Simulation summary

We ran HSE06@PBE on a 2D sheet of ordered W$_{0.5}$Mo$_{0.5}$O$_3$ and found that its computed smallest direct gap is 3.871 eV. When Ba3HfSn2O9 (P4/mmm) is calculated with WC, the computed smallest direct gap is 1.784 eV.